DFT (r2SCAN) predicts that the (103) surface of tetragonal Ag2BeSiSe4 [I-4] has a surface energy of 0.45 J/m². r2SCAN+rVV10 gives β-zirconium nitride iodide a formation energy of -1.65 eV per atom. hybrid DFT (HSE06) gives cubic tin disulfide [Fd-3m] a Young's modulus in HSE06 of 72 GPa, a shear modulus of 29.4 GPa, a bulk modulus in HSE06 of 45 GPa and a polycrystalline Poisson's ratio of 0.230. In the lab, SnS2 (P-3m1) shows a bulk modulus of 27.9 GPa. DFT (r2SCAN) gives orthorhombic FeBeB [Pnma] a magnetic moment of 0.00 μB per atom. rev-vdW-DF2 predicts that rhombohedral Sb8Te3 [R-3m] has a volume of 31.9 Å³ per atom. DFT (r2SCAN) predicts that trigonal Ba2InRuO6 [P-3m1] has a formation energy of -2.19 eV per atom. r2SCAN+rVV10 gives the (001) surface of monoclinic Rb3BS3 [P21/c] a surface energy of 0.32 J/m². DFT (r2SCAN) gives rhombohedral Ba3Ru2O9 [R-3c] a formation energy of -2.04 eV per atom. r2SCAN+U predicts that rhombohedral In3VO6 [R3] has a magnetic moment of 0.00 μB per atom. DFT (r2SCAN) gives rhombohedral Hf2Co17 [R-3m] a largest atomic moment of 1.91 μB, a magnetisation of 1.42 T, a size of the spin polarisation at Fermi level of 50 % and a lead of parallel spins over the best other order of 182 meV per magnetic atom. hybrid DFT (HSE06) gives S [Pnnm] a computed band gap of 3.07 eV. As measured, S (Fddd) has a band gap of 2.65 eV (direct). hybrid DFT (HSE06) predicts that Ba3Sb2P [P-62m] has a computed band gap of 0.81 eV.